Computed values

A Ga atom (bonded to 5 O; to 4 O without the defect; 3.44 Å from the defect) at interstitial H (charge +1; as a hydroxyl; nearest metals Ga at 2.4 Å, Ga at 2.4 Å, Ga at 2.6 Å, Zn at 2.7 Å and Zn at 3.1 Å) in a-Ga-Zn-O (cation ratio Ga:Zn = 5:1) was studied in r2SCAN meta-GGA (remark: not checked against measurements; a learned potential made the glass; without the cell's charged background, about 0.2 eV higher per unit of positive charge; with the core hole its sign may differ), where its Ga 1s binding energy shift in the initial-state approximation, relative to the Ga mean in the pristine film equals -0.16 eV and its ΔEB(Ga 1s, initial state) with respect to the same site in the defect-free cell equals -0.23 eV.

Within r2SCAN meta-GGA, a Ga atom (bonded to 4 O; 2.93 Å from the defect) at interstitial H (charge -1; as a hydroxyl; nearest metals Zn at 2.4 Å, Ga at 2.5 Å, Ga at 2.6 Å, Zn at 2.6 Å and Ga at 2.9 Å) in a-Ga-Zn-O (cation ratio Ga:Zn = 1:1) (remark: not checked against measurements; a learned potential made the glass; metals trap two of the electrons; without the cell's charged background, about 0.2 eV higher per unit of positive charge; with the core hole its sign may differ) is found to have a Ga 1s binding energy shift in the initial-state approximation, relative to the Ga mean in the pristine film of -0.08 eV and a ΔEB(Ga 1s, initial state) with respect to the same site in the defect-free cell of 0.02 eV.

Within r2SCAN meta-GGA, a Ga atom (bonded to 6 O; to 5 O without the defect; 2.62 Å from the defect) at an O vacancy holding two H (charge +2; as one H on metal and a hydroxyl; the missing O was bonded to 1 In and 2 Ga; nearest metals Ga at 1.8 Å, Ga at 1.9 Å, In at 2.5 Å, Ga at 3.2 Å and Ga at 3.6 Å) in amorphous In-Ga oxide (In:Ga = 1:5) (remark: not checked against measurements; a learned potential made the glass; without the cell's charged background, about 0.2 eV higher per unit of positive charge; with the core hole its sign may differ) is found to have a Ga 1s binding energy shift in the initial-state approximation, relative to the Ga mean in the pristine film of -0.23 eV and a ΔEB(Ga 1s, initial state) with respect to the same site in the defect-free cell of 0.23 eV.

Within r2SCAN meta-GGA, a Ga atom (with a share of the trapped electrons; neighbours O at 1.88, 1.93 and 1.98 Å; H at 2.05 Å; nearest metal Ga at 2.42 Å; 1.47 Å from the defect) at an O vacancy holding one H (charge -1; as H on metal; the missing O was bonded to 3 Ga; nearest metals Ga at 1.5 Å, Ga at 1.7 Å, Ga at 2.1 Å, Zn at 3.6 Å and Ga at 3.6 Å) in a-Ga-Zn-O (cation ratio Ga:Zn = 2:1) (remark: not checked against measurements; a learned potential made the glass; metals trap two of the electrons; without the cell's charged background, about 0.2 eV higher per unit of positive charge; with the core hole its sign may differ) is found to have a Ga 1s binding energy shift in the initial-state approximation, relative to the Ga mean in the pristine film of 0.04 eV and a ΔEB(Ga 1s, initial state) with respect to the same site in the defect-free cell of -0.40 eV.

Within r2SCAN meta-GGA, a Ga atom (bonded to 5 O; to 6 O without the defect; 3.49 Å from the defect) at interstitial H (charge -1; as a hydroxyl; nearest metals In at 2.4 Å, In at 2.6 Å, In at 2.8 Å, In at 2.8 Å and In at 3.5 Å) in a-In-Ga-O (cation ratio In:Ga = 3:1) (remark: not checked against measurements; a learned potential made the glass; it may ionize in a larger cell; metals trap two of the electrons, and in HSE06 such forms are almost never as stable as charge +1; includes a lasting rearrangement of the glass; without the cell's charged background, about 0.2 eV higher per unit of positive charge; with the core hole its sign may differ) is found to have a Ga 1s binding energy shift in the initial-state approximation, relative to the Ga mean in the pristine film of -0.11 eV and a ΔEB(Ga 1s, initial state) with respect to the same site in the defect-free cell of -0.13 eV.

Within r2SCAN meta-GGA, a Ga atom (bonded to 4 O; to 5 O without the defect; 3.11 Å from the defect) at an O vacancy holding two H (charge +2; as one H on metal and a hydroxyl; the missing O was bonded to 3 In and 1 Zn; nearest metals In at 2.2 Å, In at 2.4 Å, Zn at 2.5 Å, In at 3.1 Å and In at 3.2 Å) in amorphous In-Ga-Zn oxide (In:Ga:Zn = 1:3:6) (remark: not checked against measurements; a learned potential made the glass; without the cell's charged background, about 0.2 eV higher per unit of positive charge; with the core hole its sign may differ) is found to have a Ga 1s binding energy shift in the initial-state approximation, relative to the Ga mean in the pristine film of 0.12 eV and a ΔEB(Ga 1s, initial state) with respect to the same site in the defect-free cell of 0.26 eV.

Within r2SCAN meta-GGA, a Ga atom (bonded to 4 O; 2.96 Å from the defect) at an O vacancy (charge +2; the missing O was bonded to 2 In and 1 Ga; nearest metals In at 1.4 Å, In at 2.5 Å, Zn at 2.9 Å, Ga at 3.0 Å and Zn at 3.3 Å) in amorphous In-Ga-Zn-O (In:Ga:Zn = 5:1:3) (remark: not checked against measurements; a learned potential made the glass; includes a lasting rearrangement of the glass; without the cell's charged background, about 0.2 eV higher per unit of positive charge; with the core hole its sign may differ) is found to have a Ga 1s binding energy shift in the initial-state approximation, relative to the Ga mean in the pristine film of 0.18 eV and a ΔEB(Ga 1s, initial state) with respect to the same site in the defect-free cell of 0.03 eV.

Within r2SCAN meta-GGA, a Ga atom (bonded to 4 O; 3.66 Å from the defect) at an O vacancy (charge +2; the missing O was bonded to 3 Ga; nearest metals Ga at 2.2 Å, Ga at 2.6 Å, Ga at 2.6 Å, Ga at 3.1 Å and Ga at 3.2 Å) in a-In-Ga-O (cation ratio In:Ga = 1:2) (remark: not checked against measurements; a learned potential made the glass; includes a lasting rearrangement of the glass; without the cell's charged background, about 0.2 eV higher per unit of positive charge; with the core hole its sign may differ) is found to have a Ga 1s binding energy shift in the initial-state approximation, relative to the Ga mean in the pristine film of 0.10 eV and a ΔEB(Ga 1s, initial state) with respect to the same site in the defect-free cell of -0.04 eV.

A Ga atom (bonded to 4 O; 3.82 Å from the defect) at an O vacancy (charge 0; the missing O was bonded to 3 In; nearest metals In at 1.7 Å, In at 1.9 Å, In at 2.0 Å, In at 3.6 Å and Zn at 3.7 Å) in amorphous In-Ga-Zn-O (In:Ga:Zn = 3:1:1) was studied in r2SCAN meta-GGA (remark: not checked against measurements; a learned potential made the glass; with the core hole its sign may differ), where its Ga 1s binding energy shift in the initial-state approximation, relative to the Ga mean in the pristine film equals 0.09 eV and its ΔEB(Ga 1s, initial state) with respect to the same site in the defect-free cell equals 0.14 eV.

Within r2SCAN meta-GGA, a Ga atom (bonded to 4 O; 3.40 Å from the defect) at an O vacancy holding two H (charge +2; as one H on metal and a hydroxyl; the missing O was bonded to 2 In and 1 Ga; nearest metals In at 2.0 Å, In at 2.1 Å, Ga at 2.8 Å, Ga at 3.0 Å and Ga at 3.4 Å) in amorphous In-Ga-Zn oxide (In:Ga:Zn = 3:2:1) (remark: not checked against measurements; a learned potential made the glass; without the cell's charged background, about 0.2 eV higher per unit of positive charge; with the core hole its sign may differ) is found to have a Ga 1s binding energy shift in the initial-state approximation, relative to the Ga mean in the pristine film of -0.30 eV and a ΔEB(Ga 1s, initial state) with respect to the same site in the defect-free cell of -0.21 eV.

A Ga atom (bonded to 4 O; 2.65 Å from the defect) at an O vacancy with one H 3.0 Å away (charge -1; as H on metal; the missing O was bonded to 3 Ga; the metals nearest to the vacant site are Ga at 1.0 Å, Ga at 1.8 Å, Ga at 2.5 Å, Ga at 3.0 Å and Ga at 3.2 Å) in Ga2O3 with an amorphous structure was studied in r2SCAN meta-GGA (remark: not checked against measurements; a learned potential made the glass; metals trap two of the electrons; includes a lasting rearrangement of the glass; without the cell's charged background, about 0.2 eV higher per unit of positive charge; with the core hole its sign may differ), where its Ga 1s binding energy shift in the initial-state approximation, relative to the Ga mean in the pristine film equals -0.17 eV and its ΔEB(Ga 1s, initial state) with respect to the same site in the defect-free cell equals -0.12 eV.

A Ga atom (bonded to 4 O; 3.92 Å from the defect) at interstitial H (charge -1; as H on metal; nearest metals Zn at 1.8 Å, In at 1.8 Å, Zn at 3.2 Å, Ga at 3.4 Å and Ga at 3.7 Å) in amorphous In-Ga-Zn-O (In:Ga:Zn = 4:1:1) was studied in r2SCAN meta-GGA (remark: not checked against measurements; a learned potential made the glass; usually not the lowest form at this charge; includes a lasting rearrangement of the glass; without the cell's charged background, about 0.2 eV higher per unit of positive charge; with the core hole its sign may differ), where its Ga 1s binding energy shift in the initial-state approximation, relative to the Ga mean in the pristine film equals -0.03 eV and its ΔEB(Ga 1s, initial state) with respect to the same site in the defect-free cell equals 0.06 eV.